Simulation summary

Formula & Symmetry & System & Functional & Remark & Theoretical band gap [eV] \\
\hline
CoTeMoO6 & P21212 & - & GW (G0W0 from r²SCAN) & not the ground state & 2.94 \\
TaRuFeAl & F-43m & - & r²SCAN+rVV10 & - & 0.50 \\
Ag4TiTe4 & I-42m & - & HSE06 & - & 1.58 \\
Sc4AuAg2Cd & R-3m & +3% uniaxial strain along [0001], other dimensions held & r2SCAN & - & 0.00 \\
Co1 Hf4 Ni3 Si4 & Pm & - & optB88-vdW & - & 0.00 \\
Fe2 Pt1 Rh5 & I4/mmm & +3% (001) biaxial strain & PBEsol & - & 0.00 \\
Au4 Ga3 P3 & P3m1 & - & HSE06 & - & 0.00 \\
CaPdCuGa2 & I-4m2 & at 10 GPa & HSE06 & - & 0.00 \\
Cu1 Mg2 Ru1 & P4/mmm & - & HISS & - & 0.00 \\
As3 Ba2 Pd4 Sb1 & P4̄m2 & - & LDA & - & 0.00 \\
SnReS3Se & C2/m & - & LDA & - & 0.00 \\
Ba2CdF6 & I4/mmm & - & TASK & - & 6.42 \\
Al5 Mo1 & P321 & - & r²SCAN+rVV10 & - & 0.00 \\
Hf1 In2 Pt12 Zr1 & I4/mmm & +4.5% (110) biaxial strain & HSE06 & - & 0.00 \\
SrCaO2 & P-3m1 & - & LDA & - & 2.90 \\
Cu2 Ga2 La1 & P4/nmm & using the SrCu₂Ga₂ cell parameters & PBEsol & - & 0.00 \\